Calculated properties

## CsLuInF₇ [Amm2, #38]
r2SCAN results
mean electron mass: 0.60 electron masses

## Ga3AlSb2P2 [Cmm2]
mBJ results
mean electron mass: 0.20 electron masses

## Ga₂SiSe [I4̄2d, #122], biaxially strained by +0.5% in the (100) plane
SevenNet-l3i5 (machine-learned potential) results
energy relative to the unstrained cell: 0.264 meV/atom
mean in-plane stress, positive in tension: 0.338 GPa

## Be2GeTiP4 [I-4]
PBEsol results
mean electron mass: 0.44 electron masses

## Sn2CN4 [Aea2]
PBEsol results
mean electron mass: 0.60 electron masses

## LaHTe2 [P21/m]
BLYP results
energy of formation: -0.99 eV per atom

## NbRuPd [P6₃/mmc, #194]
PBEsol results
bulk modulus: 252 GPa

## MgY₂Cd [P4mm, #99]
AM05 results
energy of formation: -0.14 eV per atom